{"compound": "trigonal C1 Hf2 N2 Zr1", "space_group": "P3m1, #156", "system": "neutral native nitrogen interstitial (N_i), 24-atom supercell, elemental reference states", "method": "DFT (PBEsol)", "remark": "doubtful", "E_f [eV]": 2.34}
{"compound": "orthorhombic Br1 Ge2 N1", "space_group": "Pmn21, #31", "system": "free-standing 2D crystal, 1-layer", "method": "DFT (LDA)", "electron affinity (EA) [eV]": 4.69}